Crystal & Space group & System & Functional & Result \\
\hline
rock-salt CaSe & Fm-3m & at 4 GPa & PET-OMAD-S (machine-learned potential) & mean lattice thermal conductivity at 300 K 22.42 W/(m K); mean lattice thermal conductivity at 300 K with a single isotope of each element 24.41 W/(m K) \\
rhombohedral Al4C3 & - & at 4 GPa & PET-OMat-S (machine-learned potential) & mean lattice thermal conductivity at 300 K 26.89 W/(m K); lattice thermal conductivity across the c axis at 300 K 29.13 W/(m K); lattice thermal conductivity along the c axis at 300 K 22.41 W/(m K); mean lattice thermal conductivity at 300 K with a single isotope of each element 26.95 W/(m K) \\
α-GaCuO2 & - & +1.2% [0001] uniaxial strain & PET-OMat-S+D3(BJ) (machine-learned potential) & mean lattice thermal conductivity at 300 K 22.30 W/(m K); lattice thermal conductivity across the c axis at 300 K 16.40 W/(m K); lattice thermal conductivity along the c axis at 300 K 34.10 W/(m K); mean lattice thermal conductivity at 300 K with a single isotope of each element 22.64 W/(m K) \\
antifluorite Li2Se & Fm-3m & - & DFT-PBEsol & mean lattice thermal conductivity at 300 K 11.28 W/(m K); mean lattice thermal conductivity at 300 K with a single isotope of each element 12.38 W/(m K) \\